Ni6CoPt (space group P-6m2)
functional: GGA-PBEsol
energy of formation: 0.01 eV per atom

Pt2Pd2Ni5 (space group C2/m)
functional: PET-OMat-S (machine-learned potential)
energy of formation: -0.03 eV per atom

CaY2As2 (space group P4/mbm)
functional: r²SCAN
energy of formation: -1.36 eV per atom

HfSiO4 (space group I41/amd)
functional: GGA-PBEsol
energy of formation: -3.32 eV per atom
experiment: formation enthalpy -2050.6 kJ/mol (hafnon (zircon structure), 298 K, drop solution calorimetry)